[r2SCAN+rVV10] substrate-free Hf0.5Zr0.5O2 film 6 cation layers thick, cut parallel to the (100) plane of the monoclinic P21/c crystal, Hf and Zr alternating plane by plane, 1 surface O swapped for 2 Cl apiece on each side of a cell of area 27 Å² (remark: not checked against measurements): Δd_1,2/d_bulk (cation layers counted from the surface, average of both surfaces) = 0.2 %, Δd_2,3/d_bulk (cation layers counted from the surface, average of both surfaces) = 0.0 %, Δd_3,4/d_bulk (cation layers counted from the surface, average of both surfaces) = 0.0 %
[r2SCAN+rVV10] unsupported 8-cation-layer (110) slab cleaved from ferroelectric o-HfO2 (Pca21), peroxide-type oxygen adsorption on both sides, 1 O per side per 36 Å² cell, polar c-axis (remark: not checked against measurements): Δd_1,2/d_bulk (cation layers counted from the higher-vacuum-level face) = -0.7 %, Δd_2,3/d_bulk (cation layers counted from the higher-vacuum-level face) = -0.2 %, Δd_3,4/d_bulk (cation layers counted from the higher-vacuum-level face) = 1.7 %, Δd_4,5/d_bulk (cation layers counted from the higher-vacuum-level face) = -0.2 %, Δd_5,6/d_bulk (cation layers counted from the higher-vacuum-level face) = -1.3 %, Δd_6,7/d_bulk (cation layers counted from the higher-vacuum-level face) = 4.7 %
[r2SCAN+rVV10] unsupported 4-cation-layer (011) slab cleaved from ferroelectric o-ZrO2 (Pca21), P ∥ c, OH⁻(ads) on the P+ face and H⁺(ads) on the P− face, 1 of each per 38 Å² cell (remark: not checked against measurements): expansion (+) or contraction (−) of the 1–2 cation layer spacing relative to bulk (numbering starts at the face the polarization points toward) = -24.7 %, expansion (+) or contraction (−) of the 2–3 cation layer spacing relative to bulk (numbering starts at the face the polarization points toward) = 15.3 %, expansion (+) or contraction (−) of the 3–4 cation layer spacing relative to bulk (numbering starts at the face the polarization points toward) = -13.6 %